crystal; functional; ΔEv (film relative to the substrate) [eV]; ΔEc (film relative to the substrate) [eV]
hexagonal MoSe₂(0001)/tetragonal TeO₂(101) heterostructure; r2SCAN+rVV10 with HSE06 band edges; 1.63; -1.09